DFT results

Hf2Al [I4/mcm] by DFT (r2SCAN) => vibrational free energy (50 K) 31 meV/atom, vibrational free energy (100 K) 26 meV/atom, vibrational free energy (200 K) 5 meV/atom, vibrational free energy (298 K) -27 meV/atom, vibrational free energy (600 K) -167 meV/atom, vibrational free energy (1000 K) -412 meV/atom
MgHg4Te5 [I-4m2], free carriers (electrons) by HSE06 with spin–orbit coupling => highest power factor over relaxation time (with a coefficient of at least 100 microvolt per K, 900 K) 3.6 ×10¹⁰ W/(m K² s)
CsGeTaS5 [P-1] by r²SCAN with spin–orbit coupling (remark: The undoped crystal's own electrons and holes change the coefficient by 10 μV/K or more up to 10¹⁸ per cm³ at 900 K, and the second set's often at heavier doping and lower temperature too. Those values hang on the gap, and on giving electrons and holes the same relaxation time. r2SCAN usually makes a gap too narrow. HSE06 gives these bands a gap of 1.70 eV) => undoped conductivity over relaxation time (best conducting, 600 K) 0.00024 ×10¹⁸ per Ω m s, undoped conductivity over relaxation time (best conducting, 900 K) 0.022 ×10¹⁸ per Ω m s, undoped conductivity over relaxation time (second, 600 K) 4.8e-05 ×10¹⁸ per Ω m s, undoped conductivity over relaxation time (second, 900 K) 0.0035 ×10¹⁸ per Ω m s, undoped conductivity over relaxation time (third, 600 K) 2.2e-05 ×10¹⁸ per Ω m s, undoped conductivity over relaxation time (third, 900 K) 0.0015 ×10¹⁸ per Ω m s
cubic Ba2BiTaO6 [Fm-3m] by DFT (r2SCAN) => energy above hull 25 meV/atom, cohesive energy 5.89 eV/atom, density 7.93 g/cm³, formation energy with spin-orbit coupling -2.701 eV/atom
Sr3CoN3 [P63/m] by r²SCAN+U and HSE06 => strongest infrared line 605 cm-1, strongest infrared line's intensity 1915 km/mol, total infrared intensity 5209 km/mol, highest polar longitudinal frequency 655 cm-1
Ag6SiO4(SeO4) [I41/amd] by DFT (r2SCAN) => rms displacement along one axis at 298 K (Ag) 0.116 Å, rms displacement along one axis at 298 K (Si) 0.086 Å, rms displacement along one axis at 298 K (Se) 0.089 Å, rms displacement along one axis at 298 K (O) 0.119 Å
Sr2MnGaO5 [Ima2], at 300 K by r²SCAN+U => frequency below which heat is carried in 100 nm grains (50%) 79 cm-1, frequency below which heat is carried in 100 nm grains (90%) 354 cm-1
C13H14Cl2CoN2 [Imm2] by r²SCAN+rVV10 and HSE06 => largest longitudinal e 0.14 C/m², largest longitudinal d 5.3 pC/N, largest shear d 9.6 pC/N, size of hydrostatic d 5.0 pC/N, largest longitudinal g 168 mV m/N, largest thickness coupling k2 1.7 %
BaSrS2 [R-3m] by r²SCAN+rVV10 => vibrational free energy (50 K) 27 meV/atom, vibrational free energy (100 K) 22 meV/atom, vibrational free energy (200 K) 1 meV/atom, vibrational free energy (298 K) -31 meV/atom, vibrational free energy (600 K) -175 meV/atom, vibrational free energy (1000 K) -424 meV/atom
BST50 (BaSrTi2O6) [P4/mmm], free carriers (electrons) by r²SCAN with spin–orbit coupling => highest power factor over relaxation time (300 K) 26 ×10¹⁰ W/(m K² s), highest power factor over relaxation time (600 K) 67 ×10¹⁰ W/(m K² s), highest power factor over relaxation time (900 K) 100 ×10¹⁰ W/(m K² s)
zirconium disulfide (ZrS2) [R-3m], free carriers (electrons) by r²SCAN with spin–orbit coupling (remark: The undoped crystal's own electrons and holes change the coefficient by 10 μV/K or more up to 10¹⁸ per cm³ at 900 K, and the second set's often at heavier doping and lower temperature too. Those values hang on the gap, and on giving electrons and holes the same relaxation time. r2SCAN usually makes a gap too narrow. HSE06 gives these bands a gap of 1.58 eV) => Seebeck coefficient at 300 K (doping 1e+18 per cm³) -543 μV/K, Seebeck coefficient at 300 K (doping 1e+19 per cm³) -346 μV/K, Seebeck coefficient at 300 K (doping 1e+20 per cm³) -163 μV/K, Seebeck coefficient at 300 K (doping 1e+21 per cm³) -48 μV/K
calcium pyroborate (Ca2B2O5) [P212121], for T = 600 K by DFT (r2SCAN) => frequency below which heat is carried (50%) 73 cm-1, frequency below which heat is carried (90%) 206 cm-1
InSiP3 [Pnma], for T = 300 K by DFT (r2SCAN) => cubic forces at classical thermal displacements percent of harmonic 16, four phonon percent of heat carrying phonons scattering 12, tunnelling percent of conductivity 4
Si2SeS3 [Cm] by r²SCAN and r²SCAN+rVV10 => static dielectric constant 5
NbGa3 [I4/mmm] by HSE06 with spin–orbit coupling => undoped conductivity over relaxation time (a, 300 K) 90 ×10¹⁸ per Ω m s, undoped conductivity over relaxation time (a, 600 K) 90 ×10¹⁸ per Ω m s, undoped conductivity over relaxation time (a, 900 K) 90 ×10¹⁸ per Ω m s, undoped conductivity over relaxation time (c, 300 K) 70 ×10¹⁸ per Ω m s, undoped conductivity over relaxation time (c, 600 K) 78 ×10¹⁸ per Ω m s, undoped conductivity over relaxation time (c, 900 K) 88 ×10¹⁸ per Ω m s
Cs3Tb2Br9 [R-3c], for T = 300 K by r²SCAN+rVV10 => median free path (heat carriers) 4.5 nm, median speed (heat carriers) 1.2 km/s, median lifetime (heat carriers) 3.7 ps
Ca2Mg(BO3)2 [C2/m] by DFT (r2SCAN) (remark: without LO-TO splitting) => highest zone-center phonon frequency 1314 cm⁻¹
HgCdSe2 [P-4m2] by r²SCAN+rVV10 => mean phonon frequency 112 cm-1, Debye temperature of the mean phonon frequency 216 K, widest phonon gap 23 cm-1, zero point energy 20.9 meV/atom, isochoric specific heat at 298 K 0.205 J/(g K)
Ca2ZnO3 [Cmc21] by DFT (r2SCAN) => largest shear thickness coupling k2 15.1 %, largest clamped film e31f 1.21 C/m², largest harvesting figure 10.3 GPa
Ti2Pd2GaBi [I-42d], at 600 K by DFT (r2SCAN) => frequency below which heat is carried in 100 nm grains (50%) 48 cm-1, frequency below which heat is carried in 100 nm grains (90%) 105 cm-1
FrNbV2O8 [P-3m1] by r²SCAN+U => energy above hull 0.0 meV/atom, density 3.95 g/cm³, formation energy with spin-orbit coupling -2.593 eV/atom
LaMn3Cr4O12 [Im-3] by r²SCAN+U => energy above hull 0.0 meV/atom, density 5.75 g/cm³
KAlTe2 [I4/mcm], holes by HSE06 with spin–orbit coupling => Seebeck coefficient at 300 K (doping 1e+18 per cm³) 574 μV/K, Seebeck coefficient at 300 K (doping 1e+19 per cm³) 378 μV/K, Seebeck coefficient at 300 K (doping 1e+20 per cm³) 194 μV/K, Seebeck coefficient at 300 K (doping 1e+21 per cm³) 52 μV/K
AgInSiSe4 [I-4] by r²SCAN+rVV10 => mean on site force constant (Ag) 49 N/m, mean on site force constant (In) 134 N/m, mean on site force constant (Si) 239 N/m, mean on site force constant (Se) 133 N/m